Calculated properties

We ran r²SCAN on Sc8Cu2Zn [C2/m] and found that its density of states at the Fermi energy is 0.82 per eV per atom. When ordered FeTe0.75Se0.25 [P1] is calculated with r2SCAN+rVV10, the heat of formation is -0.17 eV atom⁻¹. When GdMg2 [Fd-3m] is calculated with r²SCAN, the CIELAB lightness L* is 79, the CIELAB red-green coordinate a* is 3, the CIELAB b* (+ yellow, − blue) is 7 and the CIELAB chroma C* is 7. We ran r2SCAN+SOC on MgPdO3 [R3c] and found that its spin splitting of the valence band is 12 meV, its spin-splitting parameter α of the valence band is 0.10 eV Å, its conduction-electron spin splitting is 5 meV and its conduction-band spin-splitting constant α is 0.14 eV Å. When Cs2CuH5 [I4mm] is calculated with r²SCAN, the VB1–VB2 splitting is 1.70 eV. When PrSbO4 [P21/c] is calculated with r²SCAN, the modulus of rigidity (G) is 51.8 GPa, the tensile modulus is 130 GPa, the ν is 0.25, the mass density is 6.27 g/cm^3, the K is 75.1 GPa and the universal anisotropy index A^U is 0.88. We ran r²SCAN on K2AgS8O26 [P-1] and found that its μ0M is 0.021 T. When CsNa2TaO4 [I-42m] is calculated with r2SCAN shifted to the HSE06 gap, the long-wavelength index of refraction is 1.70, the clamped-ion dielectric permittivity ε(∞) is 2.90, the n at 589 nm is 1.73, the birefringence in the long-wavelength limit is 0.011, the birefringence at a wavelength of 589 nm is 0.012 and the Abbe's number is 45. When FrGdSe4 [P4/nbm] is calculated with r2SCAN+rVV10, the Se–Se nearest-neighbor distance is 2.40 angstrom, the Gd–Se nearest-neighbor distance is 3.00 angstrom and the Fr–Se nearest-neighbor distance is 3.75 angstrom. We ran r²SCAN on La2MgIn2 [C2/m] and found that its indium 5p occupation number per atom is 2.5 and its barycentre of the filled part of the In 5p band referenced to the Fermi energy is -1.32 eV. When ordered ZnGa4.5Al0.5 [P4/mmm] is calculated with r²SCAN, the 3d-projected local density of states at the Fermi level per eV per zinc atom is 0.012, the 4s-projected local density of states at the Fermi level per eV per gallium atom is 0.11, the 4p-projected local density of states at the Fermi level per eV per gallium atom is 0.30 and the 3p-projected local density of states at the Fermi level per eV per aluminum atom is 0.29. When MoNiP2 [P63/mmc] is calculated with r²SCAN, the imaginary part of the dielectric constant due to interband transitions at 0.5 eV is 29, the imaginary part of the dielectric constant due to interband transitions at 0.75 eV is 33, the imaginary part of the dielectric constant due to interband transitions at 1 eV is 26, the imaginary part of the dielectric constant due to interband transitions at 1.25 eV is 20, the imaginary part of the dielectric constant due to interband transitions at 1.5 eV is 19 and the imaginary part of the dielectric constant due to interband transitions at 2 eV is 21. We ran r²SCAN on ZrV2Ga4 [I4/mmm] and found that its zirconium 4d occupation number per atom is 3.2, its barycentre of the filled part of the Zr 4d band referenced to the Fermi energy is -2.13 eV, its vanadium 3d occupation number per atom is 4.0, its barycentre of the filled part of the V 3d band referenced to the Fermi energy is -1.82 eV, its gallium 4s occupation number per atom is 1.0 and its barycentre of the filled part of the Ga 4s band referenced to the Fermi energy is -7.37 eV. We ran r2SCAN+U on FeSb2O6 [P42/mnm] and found that its bulk elastic modulus is 197 GPa. When Sc5RhCu4 [P4/mmm] is calculated with r²SCAN, the Sc–Cu nearest-neighbor distance is 2.79 angstrom and the Sc–Rh nearest-neighbor distance is 2.79 angstrom. We ran r²SCAN on Ba2Pt3AgZn4 [P-4m2] (remark: metallic, and in good metals electrons carry most of the heat) and found that its K/μ is 3.73, its longitudinal speed of sound is 3.38 km s⁻¹, its transverse elastic wave velocity vt is 1.50 km s⁻¹, its average acoustic velocity is 1.70 km s⁻¹, its θ_Debye is 183 K and its minimum lattice contribution to the thermal conductivity is 0.46 W/(m K). We ran HSE on KPbInBr6 [P-31c] and found that its computed band gap Eg is 3.69 eV. When CaAu6In [Pm-3] is calculated with r²SCAN, the imaginary part of the dielectric constant due to interband transitions at 0.5 eV is 54, the imaginary part of the dielectric constant due to interband transitions at 0.75 eV is 44, the imaginary part of the dielectric constant due to interband transitions at 1 eV is 39, the imaginary part of the dielectric constant due to interband transitions at 1.25 eV is 41, the imaginary part of the dielectric constant due to interband transitions at 1.5 eV is 22 and the imaginary part of the dielectric constant due to interband transitions at 2 eV is 11. When POF3 [P-3m1] is calculated with r2SCAN+rVV10, the electron band mass is 0.64 m_0. We ran r²SCAN on Ta4Mo [I4/mmm] and found that its density of states at the Fermi energy is 1.08 per eV per atom. When La6MgTe8 [Fm-3m] is calculated with r2SCAN+rVV10, the modulus of rigidity (G) is 25.3 GPa, the tensile modulus is 65.3 GPa, the ν is 0.29, the mass density is 5.89 g/cm^3, the K is 52.3 GPa and the universal anisotropy index A^U is 3.0. We ran r2SCAN+rVV10 on Ba2Cu2SbAs [P-6m2] and found that its absolute value of eQV_zz/h at the antimony nucleus is 72.7 MHz, its max. NQR freq. (Sb) is 21.8 MHz, its zz component of the As electric-field-gradient tensor in its principal axis system is -10.4 ×10²¹ V/m², its asymmetry parameter of the electric field gradient at As is 0.00, its absolute value of eQV_zz/h at the arsenic nucleus is 78.0 MHz and its max. NQR freq. (As) is 39.0 MHz. When Mn5Sb [Cmmm] is calculated with r²SCAN, the elastic stiffness constant C11 is 132 GPa, the elastic stiffness constant C12 is 41.7 GPa, the elastic stiffness constant C13 is 42.5 GPa, the elastic stiffness constant C22 is 92.7 GPa, the elastic stiffness constant C23 is 44.5 GPa and the elastic stiffness constant C33 is 128 GPa. We ran r²SCAN on K2EuSi4O10 [P-1] and found that its average K Bader charge is 0.88 e, its average Eu Bader charge is 1.65 e, its average Si Bader charge is 3.33 e and its average O Bader charge is -1.67 e.